| Crystal | Space group | System | Method | Remark | Result |
|---|---|---|---|---|---|
| HfPd2In | Fm-3m | - | r²SCAN-L | - | formation energy -0.66 eV per atom |
| ordered Mg0.5Cd0.5SnPAs | P1 | +3% strain applied along the [100] axis | r²SCAN | without LO-TO splitting | highest-frequency Γ mode without LO–TO splitting 346 cm⁻¹ |
| ordered Hg0.2Zn0.8S0.2Se0.8 | R3m | (10-10) in-plane biaxial strain of +0.5% | HSE06 | - | computed bandgap energy 1.14 eV |
| Nb2GaC | R3m | - | PBEsol+DMFT | - | highest long-lived on-site d-electron moment in the paramagnetic (PM) phase 0.074 μB; largest instantaneous d-shell magnetic moment 1.693 μB; quasiparticle mass enhancement factor m*/mb 1.077 |
| V2MoO8 | Cmm2 | (001) in-plane biaxial strain of -1% | PBEsol+U | - | computed Eg (direct) 1.811 eV |
| Lu3AlC2F4 | Cm | on the lattice of Lu3ScC2F4 | HSE06 | - | computed bandgap energy 2.21 eV |
| ordered Cs1.5Rb0.5AuAs0.5P0.5 | Pm | - | r²SCAN+D3(BJ) | doubtful: it includes the strain energy of another functional's geometry | formation energy -0.59 eV per atom |
| Ba2LuPO6 | Fm-3m | (001) in-plane biaxial strain of +0.8% | optPBE-vdW | - | strain energy 1.297 meV atom⁻¹; mean in-plane stress (negative in compression) 2.206 GPa |
| ordered In0.5Al0.5GaSe3 | Cm | - | LDA | - | effective mass of electrons 0.16 m_0 |
| Hg5SSe4 | I-4m2 | - | PET-MAD-S 1.6 (machine-learned potential) | - | stiffness matrix element C44 19.51 GPa; Poisson's ratio (Hill) 0.382; vL (polycrystal) 2.863 km/s; polycrystalline transverse sound velocity 1.250 km/s; θD from the mean sound velocity 136.7 K |
| ordered Mg0.25Hg0.75S | P3m1 | strained +2.25% in shear between [1-100] and [0001] | HSE06 | - | computed bandgap energy 0.98 eV |
| BeHgGeS4 | I-4 | - | LDA | doubtful | directionally averaged hole effective mass (harmonic mean) 0.400 m_0 |
| Li2AgF3 | Immm | - | PBEsol | - | average volume per atom 10.8 Å^3/atom |
| LaFeC | P4/nmm | - | HSEsol | - | computed bandgap energy 0.00 eV |
| Rb2LiAlF6 | P-3m1 | ε_biax = -3% in the (11-20) plane, all other strains zero | PBEsol | - | lowest Γ-point phonon frequency excluding acoustic modes (imaginary reported as negative) 56.60 cm⁻¹ |
| CaScCu2Ga2 | P-3m1 | - | r²SCAN | - | ρph(300 K) in the ab plane 15.67 μΩ cm; ρc (phonon-limited, 300 K) 22.64 μΩ cm; electron-phonon coupling constant λ 0.282; mean free path of electrons at 300 K 9.800 nm |